Computed values

Within GGA-PBEsol, KTlZn2P2 (P-3m1) is found to have a Debye temperature from elastic constants of 269.2 K.
Hf2TaRu (P4/mmm) was studied in r²SCAN, where its Debye temperature from elastic constants equals 301.8 K.
Sr4AuCd3 (Pmm2) was studied in GGA-PBEsol (remark: doubtful: it relaxed to a cell whose proportions differ from the given one's by over 8%), where its Debye temperature from elastic constants equals 140.1 K.
Hf2Co3NiSi4 (C222) was studied in GGA-PBEsol, where its Debye temperature from elastic constants equals 479.2 K.
Within HSE, Ta4IrZn3 (Pmmm) is found to have a Debye temperature from elastic constants of 309.9 K.
B3Al4As6P (Imm2) was studied in PET-OMAD-S (machine-learned potential), where its Debye temperature from elastic constants equals 445.1 K.
Within GGA-PBEsol, BaNaSeF (P4/nmm) is found to have a Debye temperature from elastic constants of 249.5 K.
Ga3PAs2 (I-4m2) was studied in GGA-PBEsol, where its Debye temperature from elastic constants equals 361.6 K.
Cd2LaPt (Cmcm) was studied in GGA-PBEsol, where its Debye temperature from elastic constants equals 215.2 K.
Within GGA-PBEsol, GaAlPSb (P-4m2) is found to have a Debye temperature from elastic constants of 337.7 K and a hole eff. mass (directional harmonic avg.) of 0.152 mₑ.
Within GGA-PBEsol, La3Al4Ge2 (C2/m) is found to have a Debye temperature from elastic constants of 372.6 K.
Within r²SCAN, ZrTi2V6 (C2/m) (in the unit cell of ZrTi2Nb6) is found to have a Debye temperature from elastic constants of 195.7 K.
Within HSE, MoCuO4 (Cmmm) is found to have a Debye temperature from elastic constants of 472.7 K.
CdSb2 (P-3m1) was studied in DFT-LDA, where its Debye temperature from elastic constants equals 195.9 K.
Ca2AsH (P4/nmm) was studied in r²SCAN, where its Debye temperature from elastic constants equals 415.2 K.
LuRhH6 (R-3m) was studied in GGA-PBEsol, where its Debye temperature from elastic constants equals 429.4 K.
Within PET-OMat-S (machine-learned potential), In3Al2N4As (Imm2) is found to have a Debye temperature from elastic constants of 397.0 K.
Within r²SCAN, Bi2S3 (P21/m) is found to have a Debye temperature from elastic constants of 145.5 K.
Within r²SCAN, MnIrCoSn (F-43m) is found to have a Debye temperature from elastic constants of 331.7 K.
Na2SnI4 (Cmmm) was studied in GGA-PBEsol, where its Debye temperature from elastic constants equals 123.2 K.
Within GGA-PBEsol, AuAlS2 (P42/m) (remark: doubtful: it relaxed to a cell whose proportions differ from the given one's by over 8%) is found to have a Debye temperature from elastic constants of 145.3 K.
Sc2Y2GaN5 (R-3m) was studied in r²SCAN, where its Debye temperature from elastic constants equals 603.4 K.
In6NP3As2 (Pm) was studied in MACE-MPA-0+D3(BJ) (machine-learned potential), where its Debye temperature from elastic constants equals 254.6 K.
Within GGA-PBEsol, WRu6Ti5 (Cmmm) (on the lattice of WRu6Al5) is found to have a Debye temperature from elastic constants of 495.2 K.